{"compound": "MgCaSe₂", "space_group": "R3m", "method": "mBJ", "mean electron effective mass [electron masses]": 0.32}
{"compound": "Ag₂SbAlSe₄", "space_group": "I-4", "method": "BEEF-vdW", "mean electron effective mass [electron masses]": 0.84}
{"compound": "BaPb2Br5Cl", "space_group": "Cm", "method": "PBEsol+D3(BJ)", "mean electron effective mass [electron masses]": 0.76}
{"compound": "PdSe₂Br₂Cl₄", "space_group": "P-1", "method": "TASK", "remark": "doubtful", "mean electron effective mass [electron masses]": 2.03}
{"compound": "PN₂F₅", "space_group": "P1", "method": "r2SCAN+D3(BJ)", "remark": "doubtful", "mean electron effective mass [electron masses]": 3.14}
{"compound": "Rb2SeBr4I2", "space_group": "C2/m", "method": "r2SCAN meta-GGA", "remark": "doubtful", "mean electron effective mass [electron masses]": 0.37}
{"compound": "GeCdZn₅Se₇", "space_group": "R3m", "method": "DFT (PBEsol)", "mean electron effective mass [electron masses]": 0.16}
{"compound": "Ca₂Zn₃Se₅", "space_group": "R3m", "method": "r2SCAN meta-GGA", "mean electron effective mass [electron masses]": 0.18}
{"compound": "Na₃Ag₃As₂", "space_group": "R-3m", "method": "MS1", "mean electron effective mass [electron masses]": 0.15}
{"compound": "AgAlSeTe", "space_group": "Cc", "method": "rev-vdW-DF2", "mean electron effective mass [electron masses]": 0.11}
{"compound": "Mg₂SnSiP₄", "space_group": "I-4", "method": "r2SCAN meta-GGA", "remark": "doubtful", "mean electron effective mass [electron masses]": 0.48}
{"compound": "KAlSiO₄", "space_group": "I-4", "method": "r2SCAN+D4", "mean electron effective mass [electron masses]": 0.51}
{"compound": "CaAgTeCl", "space_group": "R-3m", "method": "TM", "mean electron effective mass [electron masses]": 0.27}
{"compound": "AgCuSc2S4", "space_group": "I-42m", "method": "r2SCAN+D3(BJ)", "mean electron effective mass [electron masses]": 1.45}
{"compound": "Ca₄Sn₂SeO₇", "space_group": "Pm", "method": "DFT (PBEsol)", "mean electron effective mass [electron masses]": 0.26}
{"compound": "LiAgMoO₄", "space_group": "I-4", "method": "r2SCAN meta-GGA", "mean electron effective mass [electron masses]": 0.94}
{"compound": "SrMg₂Sb₂O₈", "space_group": "R-3", "method": "PBEsol+D3(BJ)", "mean electron effective mass [electron masses]": 0.33}
{"compound": "Pb₂MgSn₃Se₆", "space_group": "C2/m", "method": "r2SCAN meta-GGA", "remark": "doubtful", "mean electron effective mass [electron masses]": 0.17}
{"compound": "K₂SnBrI₃", "space_group": "Immm", "method": "DFT (PBEsol)", "mean electron effective mass [electron masses]": 0.12}
{"compound": "rubidium dibromoiodate (RbIBr₂)", "space_group": "R-3m", "method": "HSEsol", "mean electron effective mass [electron masses]": 0.68}
{"compound": "HgZn₅Te₆", "space_group": "C222", "method": "r2SCAN meta-GGA", "mean electron effective mass [electron masses]": 0.09}
{"compound": "FrScSe₂", "space_group": "R-3m", "method": "HISS", "mean electron effective mass [electron masses]": 0.45}
{"compound": "MgBeZn₂O₄", "space_group": "P3m1", "method": "MS1", "mean electron effective mass [electron masses]": 0.33}
{"compound": "LiCaN", "space_group": "P42/mmc", "method": "r2SCAN meta-GGA", "mean electron effective mass [electron masses]": 0.30}